Calculated properties

DFT (r2SCAN) gives a free-standing [100] nanowire (d = 0.45 nm) of orthorhombic TiSi2 (titanium disilicide) (space group #63) (4 atoms per repeat, as TiSi3) (remark: partly reconstructed from the ideal cut; magnetic here, unlike the bulk, perhaps spuriously) a density of states at the Fermi level of 0.392 states/(eV atom).
DFT (r2SCAN) gives an O atom (neighbours Ga at 1.85 Å (which has 4 O), In at 2.00 Å (5 O), In at 2.03 Å (5 O); 2.68 Å from the defect) at an O vacancy holding one H (charge +1; as H on metal; the missing O was bonded to 3 In and 1 Ga; nearest metals Ga at 1.9 Å, In at 2.3 Å, In at 2.6 Å, In at 2.7 Å and Ga at 3.6 Å) in amorphous In-Ga-O with In:Ga = 1:1 (remark: such values missed their lab check; a learned potential made the glass) a quadrupole coupling C_Q of ¹⁷O of 5.43 MHz and a field-gradient asymmetry η of 0.35.